LaPt2Ge2 in I4/mmm by HSE (remark: doubtful: it includes the strain energy of another functional's geometry) => formation energy -1.01 eV atom⁻¹
Cu$_{3}$Co in No. 63, parallel spin alignment by LDA => volume per atom 10.7 Å³ per atom
ZnLiCsTe$_{2}$ in No. 119 by r²SCAN => CBM effective mass 0.22 m_e
AlAgMg$_{2}$Te$_{4}$ in No. 121, ε$_{biax}$ = -1% in the (100) plane by vdW-DF-cx => theoretical VBM–CBM gap 1.88 eV
CuLuP$_{2}$ in No. 129 by HISS => volume per atom 16.0 Å³ per atom
BaPb4Se5 in Immm by PET-MAD-S 1.6 (machine-learned potential) => formation energy -1.02 eV atom⁻¹
Al$_{6}$Ag$_{5}$ in No. 71, at p = 1.5 GPa by GGA-PBEsol => average DOS within approximately ±0.4 eV of the Fermi level 0.317 states/eV per atom
Sn$_{2}$Pb$_{4}$STe$_{5}$ in No. 156 by r²SCAN => volume per atom 32.7 Å³ per atom
Pd$_{3}$Mg$_{3}$P$_{4}$ in No. 215 by r²SCAN => density ρ 4.556 g/cm³, average nearest-neighbor distance 2.457 angstrom, a-axis length 5.730 angstrom, mean bond length between the Pd site and its 4 nearest neighbours 2.380 angstrom
In$_{9}$BiNi$_{5}$ in No. 157 by PET-OMat-S (machine-learned potential) => elastic constant C$_{44}$ 8.67 GPa, isotropic Poisson ratio (VRH) 0.400, polycrystalline P-wave velocity 3.262 km/s, shear sound speed (polycrystalline) 1.333 km/s, Debye temperature from elastic constants 164.0 K
In$_{8}$CoSc$_{2}$ in No. 123 by GAM => formation energy -0.13 eV atom⁻¹
Fe5SbAs3 in Imm2, +2.25% shear strain between [001] and [100] by GGA-PBEsol => average nearest-neighbor distance 2.378 angstrom, shortest Sb–neighbor distance in the first coordination shell 2.489 angstrom, longest center-to-vertex distance in the Sb coordination polyhedron 2.602 angstrom